Computed values

formula & symmetry & method & result \\
\hline
intermetallic La$_{2}$MgNi$_{2}$ & No. 65 & r2SCAN & reflectance at 450 nm 54 %; reflectance at 550 nm 57 %; reflectance at 633 nm 57 %; reflectance at 650 nm 59 % \\
intermetallic Mn$_{2}$WGa & No. 225 & r2SCAN & ħω_p 3.57 eV; RMS Fermi velocity 4.18 ×10⁵ m/s; ρ$_{0}$ × λ 17.1 ×10⁻¹⁶ Ω m²; transport spin polarization P$_{t}$ 26 % \\